{"compound": "ordered Sc₀.₆In₀.₄N", "space_group": "C2/m, no. 12", "method": "PET-OMAD-S (machine-learned potential)", "average volume per atom [A^3/atom]": 12}
{"compound": "Cu₃In₂GaSe₆", "space_group": "P-4m2, no. 115", "system": "neutral antisite In on the Cu sublattice (site 2 of 2), 24-atom simulation cell, with respect to the elemental phases", "method": "LDA", "remark": "doubtful: it includes the strain energy of another functional's geometry", "formation energy [eV]": 1.2}
{"compound": "Cd5Se2Te3", "space_group": "Cm", "system": "neutral Cd vacancy (site 1 of 5), 30-atom cell, from the pure elements", "method": "PET-MAD-S 1.6 (machine-learned potential)", "formation energy [eV]": 2.9}
{"compound": "monoclinic Bi₂O₃", "system": "(010) surface plane, 4.0 Å thick layer", "method": "HSE06@PBE", "ionization energy [eV]": 6.2}
{"compound": "HfTiTa₄Nb₂C₈", "space_group": "P-1, no. 2", "method": "PBEsol", "average DOS within approximately ±0.4 eV of the Fermi level [states/eV per atom]": 0.313, "ΔH_mix relative to TiTa₂NbC₄ (C2/m) and HfTa₂NbC₄ (C2/m) [meV/atom]": 4.121}
{"compound": "ilmenite CdSnO3", "space_group": "R-3", "system": "(0001) surface, 5.0 Å film", "method": "PBEsol", "average nearest-neighbor distance [angstrom]": 2.076, "film thickness t from the outermost nuclear positions [angstrom]": 3.134, "shortest interatomic distance [angstrom]": 2.070}
{"compound": "ordered GaP₀.₈As₀.₂", "space_group": "Cm, no. 8", "method": "LDA", "remark": "doubtful: it includes the strain energy of another functional's geometry", "E_f [eV per atom]": -0.4}
{"compound": "TiTaC₂", "space_group": "R-3m, no. 166", "system": "Zr on the Ti site, 1-in-7 replacement", "method": "PBEsol", "average DOS within approximately ±0.4 eV of the Fermi level [states/eV per atom]": 0.291}
{"compound": "MnNiAl2", "space_group": "P4/mmm", "system": "(110) surface, 5.9 Å film", "method": "PBE", "remark": "doubtful: it includes the strain energy of another functional's geometry", "surface formation energy [J m⁻²]": 1.8}
{"compound": "ZrSiC₂", "space_group": "R3m, no. 160", "system": "Ga on the Si site, 1-in-7 replacement", "method": "PBEsol", "energy of substitution [eV]": 1.6}
{"compound": "La₇Sc", "space_group": "P-6m2, no. 187", "method": "PET-OMat-S (machine-learned potential)", "E_f [eV per atom]": 0.1}
{"compound": "δ-TiN", "system": "(110) surface plane, 7.5 Å thick layer", "method": "PBE", "work function φ [eV]": 3.1, "lab value": "TiN (Fm-3m): work function 4.5 eV"}
{"compound": "YTh₃", "space_group": "Pm-3m, no. 221", "system": "(111) surface plane, 8.6 Å thick layer", "method": "r²SCAN+D3(BJ)", "surface formation energy [J m⁻²]": 1.2}
{"compound": "NbSiAs", "space_group": "P4/nmm", "method": "r2SCAN", "average DOS within approximately ±0.2 eV of the Fermi level [states/eV per atom]": 0.190}
{"compound": "ordered Mg₀.₂₅Zn₀.₇₅S", "space_group": "Pmn2₁, no. 31", "system": "(100) surface plane, 3.8 Å thick layer", "method": "PBEsol", "surface formation energy [J m⁻²]": 0.4}
{"compound": "Mn2Fe2Co", "space_group": "C2/m", "system": "(100) surface, 5.7 Å film", "method": "PBEsol", "net magnetic moment μ [μB per atom]": 2.5}
{"compound": "VSe", "space_group": "P6₃/mmc, no. 194", "system": "(10-10) surface plane, 15.8 Å thick layer", "method": "PBEsol", "average DOS within approximately ±0.2 eV of the Fermi level [states/eV per atom]": 1.061, "degree of spin polarisation around EF [%]": 49.78, "largest single-site spin moment (m_max) [μB]": 1.758}
{"compound": "In₂GaAsP₂", "space_group": "Cc, no. 9", "system": "(010) surface plane, 18.5 Å thick layer", "method": "LDA", "computed lowest direct bandgap [eV]": 0.776}
{"compound": "Ta₂Nb₂C₃", "space_group": "R3m, no. 160", "system": "(11-20) surface plane, 6.2 Å thick layer", "method": "PBEsol", "surface formation energy [J m⁻²]": 3.6}
{"compound": "GaAlO₃", "space_group": "R3c, no. 161", "system": "(11-20) surface plane, 9.9 Å thick layer", "method": "PBEsol+D3", "ionization energy [eV]": 7.1}
{"compound": "hexagonal TaSi₂", "system": "(0001) surface plane, 6.6 Å thick layer", "method": "vdW-DF2", "average DOS within approximately ±0.2 eV of the Fermi level [states/eV per atom]": 0.867}
{"compound": "MoW₂O₉", "space_group": "P-3m1, no. 164", "method": "PBEsol", "density ρ [g cm⁻³]": 6.118, "average nearest-neighbor distance [angstrom]": 1.899, "unit-cell parameter a [angstrom]": 5.378, "c-axis length [angstrom]": 6.584, "average distance between W and its 6 nearest neighbours [angstrom]": 1.904, "average distance between Mo and its 6 nearest neighbours [angstrom]": 1.895}
{"compound": "ordered Ge₀.₅Si₀.₅C", "space_group": "I-42d, no. 122", "method": "HSE06@PBE", "computed lowest direct bandgap [eV]": 2.389}
{"compound": "NaSb", "space_group": "P2₁/c, no. 14", "system": "neutral O interstitial, supercell size: 32 atoms, chemical potential limit: Sb-rich", "method": "PBEsol", "formation energy [eV]": -2.2}